Relaxed structures from a DFT study of these cases:
- an O vacancy with added H near the interface of amorphous SiO2 on amorphous InGaZnO4
- an O vacancy near the interface of amorphous SiO2 on amorphous InGaZnO4

They can include metastable forms and reference structures, such as a clean host or a free molecule. Learned potentials proposed many of the starting structures, and made any amorphous part.

A periodic cell (Ga20HIn20O149Si35Zn20, charge +1), relaxed in r2SCAN:
245
Lattice="11 0 0 0 11 0 0 0 26.3236" pbc="T T T"
O 6.667 4.512 0.029
Si 9.063 10.008 0.064
O 9.452 0.511 0.347
O 6.501 1.857 0.333
O 4.388 3.699 0.485
O 1.556 7.38 0.561
Ga 6.134 0.101 0.671
Zn 8.639 2.114 0.723
O 1.958 2.299 0.772
In 5.156 5.77 0.877
O 2.021 10.232 0.855
O 9.352 6.05 0.959
O 6.25 7.559 1.166
O 9.579 9.01 1.221
Zn 0.212 6.104 1.341
In 8.235 7.575 1.831
Zn 2.915 3.763 1.984
Ga 1.302 8.674 1.97
O 9.017 3.208 2.243
In 1.927 0.872 2.289
O 1.045 4.617 2.314
O 6.128 10.709 2.449
O 4.295 5.303 2.706
Zn 4.821 9.22 2.729
Ga 10.688 3.464 2.938
O 2.952 8.368 2.869
O 0.224 7.341 3.002
O 6.027 2.772 3.15
O 0.863 10.086 3.21
O 0.409 1.849 3.339
O 3.608 10.845 3.295
O 3.114 2.445 3.457
Zn 7.879 2.418 3.572
O 8.168 8.454 3.713
Ga 5.613 4.452 3.769
Zn 3.811 6.893 3.85
O 7.068 5.579 3.926
Zn 7.483 10.237 3.868
In 5.093 1.129 4.019
Zn 0.867 5.745 4.158
Ga 2.406 9.796 4.236
O 8.616 0.758 4.28
O 5.25 8.133 4.345
O 10.411 4.39 4.575
In 10.058 8.076 4.633
In 10.689 0.501 4.742
O 2.551 6.052 5.007
Zn 6.927 7.333 4.987
Ga 2.615 2.145 5.22
O 6.228 10.821 5.284
O 1.832 0.465 5.422
In 8.452 4.865 5.394
O 4.842 4.488 5.45
O 7.359 3.067 5.58
O 10.626 9.688 5.729
O 8.74 6.883 5.831
O 2.809 8.929 5.754
O 4.313 1.805 5.925
O 0.308 6.91 6.013
Zn 5.122 9.261 6.029
O 1.929 3.496 6.328
In 7.981 1.156 6.402
O 10.171 1.748 6.385
Zn 10.912 3.544 6.447
Ga 3.273 4.904 6.36
Ga 2.001 7.447 6.53
Ga 5.733 3.459 6.744
O 6.322 7.893 6.994
O 9.499 4.715 7.311
In 2.099 10.415 7.305
Ga 10.08 6.573 7.432
O 3.155 6.345 7.492
O 8.286 10.444 7.519
O 6.2 1.786 7.628
O 6.664 4.883 7.643
Zn 10.149 9.699 7.607
O 4.334 10.115 7.629
Ga 4.56 0.944 7.696
O 4.077 3.829 7.91
Ga 7.615 8.783 7.948
O 1.609 8.541 8.137
O 2.793 1.221 8.234
O 9.302 8.032 8.29
Zn 10.385 1.56 8.425
Ga 2.42 2.994 8.446
Zn 5.696 6.579 8.378
O 8.539 2.203 8.5
O 0.378 10.905 8.48
Ga 8.03 4.026 8.616
O 0.461 6.086 8.699
O 0.577 3.194 8.764
Ga 6.867 1.49 9.439
In 2.336 6.946 9.414
O 4.4 7.64 9.517
Ga 10.828 4.666 9.648
O 6.924 9.097 9.644
O 5.082 0.727 9.729
In 4.84 9.615 9.791
O 6.666 3.323 9.936
Zn 4.87 4.094 9.85
O 8.999 4.912 9.946
Zn 0.956 9.677 10.019
O 3.147 3.05 10.243
O 6.351 6.132 10.431
O 3.554 5.559 10.61
O 2.888 10.138 10.762
O 7.706 0.748 10.899
In 8.421 9.72 10.916
O 10.371 10.397 10.919
In 3.193 1.146 10.983
O 1.419 8.033 11.066
Ga 7.998 5.894 11.215
O 0.578 5.027 11.313
Ga 4.843 6.765 11.308
O 9.822 2.561 11.448
Zn 2.388 4.283 11.523
O 9.04 7.341 11.686
In 7.792 2.719 11.817
Ga 10.633 0.954 11.894
O 1.333 1.649 11.99
O 4.843 8.548 12.019
In 0.174 6.979 12.349
O 5.763 2.596 12.371
Zn 10.611 3.913 12.608
O 7.692 4.707 12.608
In 2.753 8.992 12.703
O 7.649 9.557 12.844
O 3.661 1.171 13.068
O 4.622 5.793 13.118
O 2.232 6.938 13.371
O 9.992 0.122 13.491
Si 5.162 1.607 13.545
O 2.501 4.23 13.463
Zn 8.579 7.974 13.546
Ga 5.838 9.264 13.489
O 5.997 0.213 13.666
O 10.342 5.571 13.686
Zn 7.975 0.275 13.775
O 10.461 8.452 13.767
O 1.435 10.206 13.772
In 6.029 4.284 13.891
Si 3.146 5.691 13.867
In 1.956 2.095 13.997
O 8.267 2.179 14.032
O 10.912 2.771 14.137
Si 10.911 9.948 14.208
O 6.727 7.8 14.371
O 4.155 9.299 14.448
O 5.127 2.609 14.791
Si 9.527 2.628 14.974
Si 9.835 5.515 15.211
O 3.336 5.737 15.501
O 8.719 6.686 15.46
O 9.149 4.102 15.553
O 6.335 5.394 15.555
Si 7.064 6.795 15.61
O 10.507 10.129 15.796
O 2.077 2.103 15.994
Si 4.115 9.775 16.007
O 9.815 1.665 16.234
O 0.128 5.707 16.188
O 5.469 10.623 16.266
O 2.803 10.602 16.42
O 8.005 10.859 16.415
Si 9.604 0.132 16.689
Si 3.77 5.23 16.942
O 4.453 3.818 17.03
O 6.717 7.513 17.014
O 4.23 8.503 16.986
Si 2.496 1.05 17.111
Si 6.613 0.276 17.174
O 6.386 1.877 17.286
Si 0.568 5.607 17.71
Si 5.028 2.561 17.848
O 2.208 4.966 17.763
Si 5.316 7.647 17.805
O 3.851 1.472 17.914
O 4.525 6.229 17.942
O 9.934 0.005 18.259
O 1.363 0.927 18.258
O 0.721 7.091 18.29
H 2.375 4.546 18.647
O 10.758 4.673 18.687
O 6.6 10.708 18.687
Si 0.015 0.865 19.134
Si 9.527 3.654 19.243
O 5.752 8.292 19.22
O 5.328 3.099 19.35
O 10.426 2.301 19.538
O 2.636 8.394 19.494
Si 1.264 7.57 19.723
Si 5.89 9.812 19.815
O 4.359 10.287 20.15
O 3.084 4.203 20.398
O 0.31 0.13 20.538
O 0.196 8.508 20.468
Si 4.723 3.948 20.553
O 5.376 5.455 20.567
O 1.592 6.292 20.661
Si 3.392 9.132 20.732
O 9.165 4.289 20.768
O 6.706 9.89 21.191
O 4.355 8.032 21.441
Si 0.614 9.802 21.368
Si 2.436 5.231 21.512
Si 4.976 6.569 21.699
O 2.217 9.693 21.701
O 4.878 3.136 21.94
Si 8.756 3.952 22.272
O 7.385 3.137 22.449
O 3.685 5.827 22.386
O 6.336 6.735 22.538
O 1.483 4.579 22.626
O 10.763 9.755 22.723
Si 6.678 10.415 22.741
O 6.005 0.897 22.832
O 8.749 8.008 22.836
Si 5.981 2.5 22.936
O 9.919 3.079 22.993
O 8.259 10.595 23.11
O 8.554 5.358 23.183
Si 7.757 6.821 23.275
Si 9.345 9.437 23.408
O 5.941 9.372 23.702
Si 1.604 4.739 24.233
O 5.609 2.963 24.449
Si 10.354 3.077 24.539
O 2.053 6.232 24.633
O 2.474 3.48 24.791
O 0.096 4.535 24.847
O 0.408 1.919 24.909
O 7.445 6.922 24.877
O 2.651 8.944 25.016
O 9.604 9.354 24.99
O 2.771 0.73 25.128
Si 1.934 2.093 25.492
O 9.027 3.209 25.454
In 5.941 8.44 25.51
Si 2.586 7.415 25.602
In 8.489 5.218 25.662
O 4.165 7.084 25.894
Si 3.003 10.296 25.878
Si 5.727 3.182 26.052
O 7.373 9.926 26.274
O 4.606 10.184 26.319

A periodic cell (Ga20HIn20O149Si35Zn20, charge +1), relaxed in r2SCAN:
245
Lattice="11 0 0 0 11 0 0 0 26.3236" pbc="T T T"
O 4.746 10.256 0.008
O 6.875 4.513 0.056
Si 9.282 10.03 0.092
O 7.589 9.93 0.15
O 9.728 0.519 0.331
O 6.691 1.856 0.389
O 4.608 3.729 0.522
O 1.513 7.462 0.516
Zn 8.816 2.109 0.607
Zn 0.418 5.772 0.615
Ga 6.258 0.122 0.724
O 2.15 2.482 0.739
O 2.104 10.416 0.813
In 5.363 5.775 0.914
O 9.513 6.046 0.974
O 6.588 7.458 1.145
O 9.958 9.035 1.204
In 8.576 7.563 1.912
Ga 0.901 8.695 1.921
Zn 2.975 3.866 1.991
In 1.897 0.981 2.213
O 9.037 3.21 2.163
O 1.043 4.718 2.2
O 6.043 10.758 2.485
O 4.289 5.378 2.671
Zn 4.619 9.351 2.733
O 2.7 8.435 2.836
Ga 10.675 3.592 2.868
O 10.944 7.451 3.088
O 0.728 10.228 3.14
O 5.993 2.836 3.154
O 0.431 1.993 3.316
O 3.508 10.911 3.334
O 3.126 2.522 3.447
Zn 7.851 2.484 3.475
Zn 3.654 6.969 3.748
O 8.14 8.54 3.688
Ga 5.559 4.506 3.784
O 7.018 5.629 3.907
Zn 0.787 5.891 3.924
Zn 7.397 10.287 3.875
In 5.026 1.2 4.008
O 8.548 0.825 4.236
Ga 2.239 9.824 4.158
O 5.124 8.192 4.271
O 10.349 4.51 4.504
In 10.635 0.604 4.667
In 9.951 8.171 4.787
O 2.411 6.122 4.939
Zn 6.822 7.395 4.894
Ga 2.555 2.208 5.183
O 6.147 10.879 5.279
O 1.747 0.558 5.397
O 4.768 4.585 5.446
In 8.395 4.941 5.387
O 7.286 3.152 5.568
O 2.664 9.005 5.714
O 10.586 9.827 5.761
O 4.26 1.892 5.916
O 8.592 6.958 5.866
Zn 5.014 9.306 5.974
O 0.193 6.997 6.101
O 10.105 1.859 6.317
O 1.866 3.558 6.287
Zn 10.867 3.653 6.34
Ga 3.162 4.983 6.291
In 7.924 1.245 6.362
Ga 1.894 7.526 6.518
Ga 5.641 3.515 6.732
O 6.215 7.944 6.938
O 9.45 4.774 7.295
In 2.004 10.492 7.256
O 3.026 6.395 7.447
Ga 10.007 6.627 7.509
O 8.188 10.504 7.458
O 6.142 1.837 7.614
O 6.601 4.921 7.648
Zn 10.054 9.819 7.633
O 4.251 10.153 7.581
Ga 4.512 0.975 7.658
O 4.008 3.906 7.894
Ga 7.522 8.836 7.869
O 2.751 1.268 8.208
O 1.571 8.624 8.176
Zn 10.36 1.661 8.348
O 9.216 8.125 8.293
Ga 2.389 3.04 8.438
Zn 5.675 6.616 8.362
O 8.492 2.232 8.466
O 0.32 10.997 8.466
Ga 7.974 4.047 8.593
O 0.555 3.254 8.754
O 0.369 6.162 8.778
Ga 6.827 1.487 9.416
In 2.292 6.975 9.4
O 4.36 7.646 9.488
O 6.849 9.12 9.579
O 5.045 0.732 9.698
Ga 10.786 4.684 9.668
In 4.767 9.628 9.735
Zn 4.832 4.116 9.822
O 6.622 3.326 9.918
O 8.95 4.91 9.935
Zn 0.937 9.67 9.979
O 3.124 3.058 10.238
O 6.312 6.151 10.412
O 3.501 5.576 10.576
O 2.852 10.143 10.744
In 8.386 9.655 10.845
O 7.69 0.734 10.873
O 10.333 10.355 10.875
In 3.164 1.15 10.965
O 1.397 8.031 11.088
Ga 7.952 5.895 11.206
O 0.543 5.007 11.331
Ga 4.799 6.76 11.297
O 9.79 2.555 11.429
Zn 2.369 4.296 11.518
O 9.006 7.337 11.659
Ga 10.592 0.93 11.825
In 7.754 2.736 11.773
O 1.29 1.625 11.964
O 4.778 8.53 12.029
O 5.738 2.565 12.358
In 0.152 6.953 12.355
Zn 10.577 3.884 12.62
O 7.643 4.702 12.587
In 2.713 8.968 12.708
O 7.586 9.512 12.765
O 3.627 1.164 13.055
O 4.603 5.759 13.061
O 9.953 0.105 13.433
O 2.212 6.906 13.388
Si 5.135 1.582 13.534
O 2.48 4.208 13.453
Zn 8.534 7.964 13.528
Ga 5.785 9.24 13.493
O 5.953 0.174 13.643
Zn 7.927 0.275 13.559
O 10.266 5.55 13.665
O 10.42 8.439 13.741
O 1.399 10.194 13.773
In 5.994 4.265 13.896
Si 3.15 5.664 13.87
In 1.917 2.086 13.964
O 8.226 2.147 13.988
O 10.869 2.738 14.158
Si 10.864 9.938 14.167
O 6.701 7.83 14.404
O 4.116 9.251 14.496
O 5.133 2.569 14.791
Si 9.459 2.604 14.956
Si 9.771 5.497 15.199
O 9.074 4.079 15.526
O 6.371 5.374 15.53
O 3.468 5.684 15.461
O 8.691 6.7 15.453
Si 7.038 6.797 15.626
O 10.435 10.124 15.755
O 2.091 2.061 15.959
Si 4.089 9.729 16.055
O 9.691 1.64 16.241
O 0.054 5.673 16.162
O 5.405 10.646 16.277
O 2.763 10.551 16.475
O 7.934 10.769 16.546
Si 9.518 0.093 16.652
O 4.496 3.785 17.044
Si 3.678 5.153 16.973
O 6.68 7.478 17.049
Si 2.533 1.043 17.082
O 4.236 8.512 17.095
Si 6.532 0.211 17.259
O 6.389 1.821 17.431
O 2.185 4.936 17.599
Si 0.686 5.517 17.614
O 3.85 1.438 17.937
Si 5.014 2.557 17.915
O 4.493 6.159 17.947
Si 5.283 7.556 17.866
O 9.93 10.951 18.23
O 1.376 0.997 18.255
O 0.674 6.995 18.286
O 10.763 4.526 18.551
O 6.451 10.582 18.753
Si 0.1 0.63 19.083
O 5.723 8.119 19.333
O 5.282 3.071 19.436
H 9.366 2.02 19.589
O 10.332 2.136 19.581
O 2.667 8.19 19.623
Si 1.281 7.367 19.72
Si 5.877 9.635 19.921
Si 10.676 3.835 20
O 4.373 10.017 20.42
O 2.9 3.624 20.505
O 1.587 6 20.524
O 0.236 8.293 20.544
O 0.356 10.929 20.479
Si 4.524 3.73 20.683
O 9.269 4.141 20.76
O 4.877 5.31 20.812
Si 3.375 8.861 20.93
Si 1.657 4.485 21.08
O 6.782 9.781 21.243
Si 0.637 9.617 21.398
O 4.072 7.69 21.805
O 2.199 9.556 21.798
O 4.941 2.964 22.037
Si 4.901 6.331 22.064
Si 8.843 3.933 22.334
O 6.444 6.712 22.333
O 7.542 2.996 22.431
O 1.786 4.644 22.68
O 10.78 9.719 22.728
O 8.799 7.976 22.832
Si 6.756 10.328 22.789
O 6.09 0.803 22.9
Si 6.117 2.406 22.989
O 10.181 3.337 23.015
O 8.558 5.355 23.087
O 8.332 10.564 23.139
Si 7.768 6.803 23.224
O 4.256 5.514 23.326
Si 9.384 9.381 23.435
O 6.082 9.269 23.78
Si 2.804 5.02 23.891
O 5.834 2.92 24.495
Si 10.544 3.367 24.62
O 2.26 6.328 24.693
O 2.893 3.659 24.771
O 7.46 6.85 24.818
O 0.699 2.269 24.859
O 9.658 9.289 25.011
O 2.98 0.894 25.121
O 2.791 9.056 25.064
O 10.883 4.855 25.206
O 9.077 3.122 25.304
Si 2.217 2.324 25.45
In 8.673 5.231 25.649
In 6.118 8.431 25.635
Si 2.696 7.542 25.69
Si 3.133 10.441 25.888
Si 5.939 3.191 26.094
O 4.253 7.223 26.141

A periodic cell (Ga20HIn20O149Si35Zn20, charge +1), relaxed in r2SCAN:
245
Lattice="11 0 0 0 11 0 0 0 26.3236" pbc="T T T"
O 6.87 4.513 0.05
Si 9.277 10.031 0.081
O 7.585 9.939 0.158
O 9.729 0.527 0.264
O 6.697 1.863 0.379
O 4.603 3.732 0.514
O 1.513 7.483 0.518
Zn 8.822 2.114 0.557
Zn 0.427 5.793 0.614
Ga 6.255 0.131 0.725
O 2.132 2.502 0.724
O 2.122 10.441 0.809
In 5.361 5.781 0.917
O 9.526 6.058 0.985
O 6.61 7.446 1.133
O 9.955 9.061 1.213
In 8.588 7.577 1.926
Ga 0.897 8.704 1.934
Zn 2.961 3.88 1.991
O 9.037 3.213 2.118
In 1.899 0.997 2.208
O 1.037 4.73 2.192
O 6.034 10.765 2.483
O 4.282 5.385 2.668
O 2.691 8.448 2.842
Zn 4.61 9.365 2.752
Ga 10.665 3.6 2.851
O 5.988 2.845 3.141
O 10.928 7.461 3.09
O 0.727 10.243 3.133
O 0.417 1.999 3.297
O 3.504 10.924 3.339
O 3.116 2.531 3.44
Zn 7.85 2.493 3.443
O 8.134 8.554 3.692
Ga 5.554 4.513 3.784
Zn 3.645 6.978 3.75
O 7.013 5.636 3.901
Zn 0.769 5.898 3.934
Zn 7.393 10.301 3.876
In 5.026 1.212 4.01
O 8.543 0.843 4.222
Ga 2.23 9.845 4.166
O 5.118 8.196 4.274
O 10.333 4.511 4.488
In 10.629 0.617 4.662
In 9.942 8.182 4.798
O 2.402 6.126 4.933
Zn 6.817 7.401 4.899
Ga 2.552 2.217 5.183
O 6.141 10.886 5.275
O 1.741 0.567 5.391
O 4.761 4.594 5.444
In 8.384 4.945 5.388
O 7.272 3.158 5.558
O 2.656 9.014 5.715
O 10.591 9.839 5.756
O 4.256 1.902 5.912
O 8.584 6.961 5.86
Zn 5.012 9.313 5.98
O 0.188 6.999 6.096
O 10.101 1.866 6.312
O 1.856 3.569 6.274
Zn 10.861 3.659 6.339
Ga 3.152 4.99 6.29
In 7.921 1.259 6.359
Ga 1.886 7.536 6.522
Ga 5.632 3.523 6.732
O 6.214 7.952 6.941
O 9.448 4.781 7.288
In 1.996 10.498 7.258
O 3.018 6.403 7.443
O 8.187 10.507 7.437
Ga 10.007 6.629 7.512
O 6.134 1.844 7.61
O 6.6 4.927 7.643
Zn 10.051 9.828 7.631
O 4.245 10.16 7.582
Ga 4.505 0.981 7.662
O 3.999 3.914 7.893
Ga 7.521 8.847 7.874
O 2.741 1.279 8.192
O 1.564 8.63 8.176
O 9.216 8.131 8.283
Zn 10.354 1.668 8.352
Ga 2.386 3.046 8.447
Zn 5.679 6.622 8.367
O 0.313 0.004 8.469
O 8.486 2.242 8.455
Ga 7.968 4.054 8.598
O 0.551 3.261 8.75
O 0.371 6.166 8.775
Ga 6.816 1.5 9.411
In 2.292 6.98 9.402
O 4.36 7.649 9.483
O 6.852 9.134 9.584
O 5.033 0.741 9.693
Ga 10.787 4.69 9.671
In 4.766 9.633 9.743
Zn 4.828 4.119 9.828
O 6.619 3.335 9.919
O 8.952 4.921 9.93
Zn 0.932 9.678 9.988
O 3.121 3.059 10.241
O 6.317 6.159 10.413
O 3.503 5.578 10.578
O 2.85 10.15 10.747
O 7.68 0.742 10.853
In 8.379 9.68 10.863
O 10.333 10.364 10.886
In 3.161 1.156 10.986
O 1.4 8.034 11.089
Ga 7.956 5.895 11.213
O 0.547 5.012 11.331
Ga 4.802 6.763 11.298
O 9.789 2.551 11.431
Zn 2.372 4.298 11.528
O 9.007 7.339 11.669
In 7.754 2.717 11.788
Ga 10.597 0.932 11.85
O 1.293 1.635 11.983
O 4.789 8.539 12.014
O 5.732 2.563 12.358
In 0.155 6.962 12.362
Zn 10.581 3.885 12.615
O 7.644 4.693 12.583
In 2.718 8.972 12.715
O 7.601 9.525 12.789
O 3.627 1.159 13.07
O 4.605 5.764 13.065
O 2.216 6.907 13.39
O 9.956 0.106 13.453
Si 5.136 1.582 13.541
O 2.487 4.207 13.461
Zn 8.544 7.967 13.539
Ga 5.796 9.24 13.486
O 5.96 0.178 13.649
Zn 7.937 0.264 13.661
O 10.27 5.553 13.661
O 10.428 8.443 13.758
O 1.401 10.198 13.772
In 5.995 4.266 13.893
Si 3.152 5.665 13.877
In 1.918 2.08 13.995
O 8.231 2.155 14
O 10.873 2.75 14.156
Si 10.872 9.942 14.192
O 6.7 7.821 14.402
O 4.134 9.232 14.478
O 5.134 2.574 14.794
Si 9.47 2.611 14.966
Si 9.777 5.504 15.195
O 8.693 6.703 15.448
O 9.084 4.088 15.533
O 6.376 5.366 15.533
O 3.466 5.683 15.47
Si 7.04 6.791 15.622
O 10.45 10.136 15.776
O 2.054 2.027 15.991
Si 4.11 9.711 16.037
O 9.715 1.651 16.242
O 0.057 5.697 16.159
O 5.431 10.617 16.267
O 2.783 10.527 16.425
O 7.95 10.793 16.513
Si 9.54 0.112 16.688
Si 3.668 5.147 16.982
Si 2.501 0.981 17.097
O 4.463 3.768 17.055
O 6.692 7.458 17.056
O 4.247 8.488 17.073
Si 6.55 0.206 17.247
O 6.366 1.811 17.419
O 2.171 4.951 17.611
Si 0.676 5.545 17.615
O 3.829 1.405 17.937
Si 4.984 2.526 17.907
Si 5.287 7.544 17.862
O 4.5 6.145 17.955
O 1.378 0.819 18.256
O 0.665 7.019 18.289
O 9.906 10.976 18.258
O 10.732 4.57 18.557
O 6.471 10.565 18.736
Si 0.064 0.683 19.135
O 5.725 8.111 19.329
O 5.267 3.049 19.432
O 10.539 2.153 19.624
O 2.659 8.233 19.596
Si 1.289 7.388 19.717
Si 10.806 3.692 19.905
Si 5.891 9.632 19.908
H 8.51 4.279 20.091
O 4.392 10.027 20.413
O 2.892 3.634 20.527
O 1.652 6.022 20.502
O 0.317 10.891 20.5
O 0.244 8.259 20.59
Si 4.513 3.71 20.679
O 9.237 4.139 20.722
O 4.917 5.28 20.808
Si 3.375 8.881 20.909
Si 1.654 4.522 21.08
O 6.793 9.767 21.236
Si 0.638 9.611 21.41
O 4.071 7.685 21.761
O 2.21 9.561 21.798
O 4.919 2.931 22.033
Si 4.895 6.332 22.038
O 6.438 6.715 22.318
O 7.508 2.986 22.405
Si 8.798 3.91 22.396
O 1.755 4.68 22.685
O 8.799 7.968 22.822
O 10.813 9.68 22.771
Si 6.778 10.307 22.78
O 6.095 0.777 22.914
Si 6.083 2.375 22.991
O 10.19 3.365 22.958
O 8.536 5.362 23.04
O 8.351 10.553 23.133
Si 7.752 6.817 23.218
O 4.243 5.523 23.301
Si 9.398 9.366 23.436
O 6.115 9.237 23.77
Si 2.795 5.042 23.883
O 5.829 2.916 24.49
Si 10.55 3.397 24.586
O 2.265 6.344 24.702
O 0.699 2.298 24.824
O 2.892 3.677 24.757
O 7.458 6.833 24.811
O 9.629 9.248 25.019
O 2.977 0.914 25.107
O 2.795 9.073 25.062
O 9.067 3.141 25.236
O 10.869 4.88 25.186
Si 2.215 2.342 25.436
In 6.123 8.439 25.641
In 8.67 5.245 25.678
Si 2.699 7.563 25.694
Si 3.139 10.462 25.878
Si 5.933 3.194 26.091
O 4.255 7.241 26.15
O 4.756 10.277 26.303

A periodic cell (Ga20HIn20O149Si35Zn20, charge +1), relaxed in r2SCAN:
245
Lattice="11 0 0 0 11 0 0 0 26.3236" pbc="T T T"
O 6.881 4.503 0.112
Si 9.262 10.02 0.088
O 7.569 9.91 0.154
O 9.686 0.52 0.299
O 6.659 1.847 0.376
O 4.577 3.749 0.404
O 1.493 7.469 0.504
Ga 6.241 0.11 0.722
Zn 8.761 2.086 0.655
Zn 0.374 5.813 0.735
O 2.188 2.515 0.753
O 2.101 10.451 0.802
In 5.314 5.765 0.882
O 9.462 6.085 0.996
O 6.499 7.476 1.141
O 9.929 9.044 1.224
In 8.487 7.601 1.896
Ga 0.886 8.688 1.942
Zn 2.918 3.894 2.053
In 1.901 0.989 2.224
O 9.003 3.216 2.178
O 1.011 4.713 2.253
O 6.036 10.752 2.482
O 4.263 5.359 2.652
Zn 4.625 9.341 2.748
O 2.702 8.434 2.822
Ga 10.639 3.579 2.9
O 5.963 2.832 3.137
O 10.957 7.436 3.092
O 0.73 10.222 3.136
O 0.39 1.967 3.286
O 3.506 10.908 3.33
O 3.093 2.518 3.465
Zn 7.824 2.492 3.509
Zn 3.639 6.965 3.748
O 8.117 8.543 3.691
Ga 5.545 4.504 3.777
O 6.999 5.627 3.912
Zn 7.384 10.294 3.891
In 5.016 1.196 4.017
Zn 0.749 5.88 4.004
O 8.538 0.825 4.245
Ga 2.239 9.822 4.159
O 5.112 8.176 4.278
O 10.319 4.488 4.531
In 10.627 0.596 4.674
In 9.937 8.166 4.773
O 2.415 6.109 4.94
Zn 6.808 7.391 4.915
Ga 2.551 2.203 5.213
O 6.122 10.866 5.279
O 1.741 0.55 5.395
O 4.757 4.572 5.439
In 8.364 4.938 5.411
O 7.274 3.134 5.55
O 2.665 8.998 5.709
O 10.589 9.812 5.751
O 4.258 1.889 5.923
O 8.586 6.956 5.856
Zn 5 9.297 5.989
O 0.191 6.978 6.077
O 10.107 1.843 6.328
O 1.855 3.561 6.294
Ga 3.161 4.98 6.302
In 7.93 1.246 6.381
Zn 10.854 3.64 6.379
Ga 1.887 7.524 6.521
Ga 5.625 3.503 6.733
O 6.214 7.942 6.949
O 9.44 4.774 7.297
In 1.999 10.483 7.261
O 3.027 6.399 7.446
O 8.193 10.488 7.438
Ga 10.009 6.62 7.502
O 6.135 1.829 7.613
O 6.605 4.914 7.622
Zn 10.057 9.802 7.628
O 4.237 10.147 7.592
Ga 4.503 0.967 7.678
O 4.002 3.905 7.896
Ga 7.521 8.834 7.887
O 2.734 1.273 8.188
O 1.55 8.613 8.159
O 9.216 8.112 8.283
Zn 10.348 1.647 8.376
Ga 2.379 3.041 8.444
Zn 5.671 6.611 8.367
O 8.484 2.236 8.46
O 0.312 10.985 8.471
Ga 7.962 4.05 8.606
O 0.54 3.251 8.747
O 0.376 6.149 8.758
Ga 6.807 1.499 9.418
In 2.286 6.977 9.401
O 4.352 7.648 9.484
O 6.854 9.133 9.594
O 5.023 0.739 9.695
Ga 10.78 4.687 9.667
Zn 4.82 4.114 9.838
In 4.768 9.627 9.762
O 6.613 3.335 9.916
O 8.946 4.926 9.93
Zn 0.92 9.683 9.996
O 3.109 3.057 10.238
O 6.309 6.154 10.402
O 3.498 5.574 10.575
O 2.842 10.149 10.745
O 7.669 0.743 10.856
In 8.372 9.686 10.886
O 10.323 10.378 10.889
In 3.144 1.155 10.987
O 1.387 8.038 11.075
Ga 7.947 5.9 11.211
O 0.542 5.019 11.323
Ga 4.796 6.762 11.295
O 9.779 2.557 11.424
Zn 2.361 4.296 11.527
O 8.99 7.351 11.665
In 7.746 2.712 11.799
Ga 10.587 0.942 11.86
O 1.283 1.646 11.982
O 4.792 8.546 12.002
O 5.717 2.567 12.345
In 0.145 6.971 12.354
Zn 10.568 3.896 12.607
O 7.63 4.695 12.576
In 2.716 8.976 12.711
O 7.604 9.536 12.814
O 3.614 1.159 13.066
O 4.598 5.771 13.058
O 2.209 6.915 13.371
O 9.948 0.114 13.46
Si 5.124 1.586 13.529
O 2.481 4.214 13.459
Zn 8.54 7.965 13.548
Ga 5.794 9.243 13.484
O 5.951 0.186 13.642
O 10.254 5.565 13.646
Zn 7.93 0.267 13.719
O 10.426 8.451 13.751
O 1.396 10.207 13.756
In 5.985 4.27 13.89
Si 3.144 5.675 13.869
In 1.911 2.086 13.999
O 8.225 2.169 14.006
O 10.867 2.762 14.141
Si 10.871 9.949 14.188
O 6.682 7.811 14.389
O 4.126 9.235 14.463
O 5.117 2.578 14.78
Si 9.471 2.628 14.966
Si 9.779 5.523 15.188
O 8.685 6.716 15.436
O 9.096 4.106 15.532
O 6.375 5.363 15.529
O 3.452 5.707 15.46
Si 7.031 6.791 15.617
O 10.465 10.143 15.774
O 2.017 2.022 15.996
Si 4.105 9.709 16.025
O 0.073 5.74 16.127
O 9.726 1.662 16.231
O 5.441 10.593 16.252
O 2.785 10.535 16.408
O 7.96 10.804 16.466
Si 9.55 0.124 16.677
O 4.458 3.778 17.011
Si 3.659 5.155 16.966
O 6.679 7.466 17.044
Si 2.492 0.98 17.098
O 4.23 8.483 17.056
Si 6.561 0.209 17.215
O 6.363 1.811 17.356
O 2.166 4.934 17.6
Si 0.671 5.547 17.592
O 3.832 1.419 17.909
Si 4.992 2.536 17.856
O 4.484 6.152 17.945
Si 5.277 7.551 17.852
O 9.901 10.992 18.247
O 1.39 0.79 18.273
O 0.716 7.018 18.279
O 10.707 4.593 18.503
O 6.507 10.581 18.711
Si 0.054 0.703 19.135
O 5.715 8.141 19.311
O 5.291 3.066 19.368
O 10.557 2.176 19.604
O 2.694 8.292 19.565
Si 1.357 7.398 19.69
Si 10.682 3.744 19.878
Si 5.914 9.659 19.885
O 4.421 10.086 20.392
O 1.816 6.043 20.474
O 0.271 10.877 20.496
O 3.011 3.629 20.638
Si 4.646 3.759 20.645
O 0.304 8.224 20.596
O 4.973 5.351 20.704
O 9.423 4.215 20.826
Si 1.683 4.494 20.863
Si 3.4 8.944 20.88
O 6.812 9.774 21.219
Si 0.646 9.605 21.395
O 4.104 7.743 21.73
O 2.226 9.611 21.77
O 5.183 3.042 21.978
Si 4.881 6.358 21.961
Si 8.964 3.964 22.353
O 6.398 6.665 22.407
O 7.762 2.919 22.507
O 1.568 4.664 22.619
O 8.781 7.949 22.843
O 10.831 9.626 22.767
Si 6.803 10.325 22.761
O 6.16 0.813 22.893
H 0.668 4.252 22.89
Si 6.274 2.412 22.974
O 10.354 3.496 23.122
O 8.563 5.346 23.14
O 4.072 5.483 23.107
O 8.379 10.54 23.121
Si 7.748 6.787 23.251
Si 9.408 9.345 23.435
O 6.106 9.278 23.755
Si 2.723 5.051 23.857
O 5.924 2.962 24.459
O 2.191 6.363 24.627
O 2.789 3.664 24.674
Si 10.536 3.338 24.776
O 7.44 6.845 24.847
O 0.67 2.216 24.957
O 9.644 9.256 25.023
O 2.995 0.918 25.116
O 2.761 9.075 25.054
O 9.037 3.105 25.326
O 10.911 4.81 25.353
Si 2.218 2.324 25.472
In 6.084 8.44 25.607
In 8.65 5.236 25.68
Si 2.654 7.557 25.661
Si 3.125 10.455 25.879
Si 5.947 3.198 26.066
O 4.212 7.189 26.059
O 4.738 10.247 26.306
